Computed values

When the (110) surface of rutile SnO2 (P42/mnm) is calculated with G0W0@r2SCAN, with the vacuum from r2SCAN, the G0W0 ionization potential is 9.56 eV and the EA (G0W0) is 6.26 eV. In the lab, SnO2 (P42/mnm) shows an ionisation energy of 7.9 eV (valence band maximum relative to vacuum) and an electron affinity of 4.9 eV.